DFT results

bare Ru(0001), surface Ru atom (bonded to 9 Ru, and to Al and C of the adsorbate; 0.1 Å above the adsorbate-free surface's top heavy atom; one of 2 alike) beside intact adsorbed AlMe2(OiPr), coverage 0.99 per nm² by r²SCAN+rVV10 (remark: at best metastable, as a reacted form is lower) → smallest bonded Ru–Ru distance 2.61 Å, largest bond length d(Ru–Ru) 2.85 Å, Ru(surface)-Al(adsorbate) bond distance 2.53 Å, Ru(surface)-C(adsorbate) bond distance 2.53 Å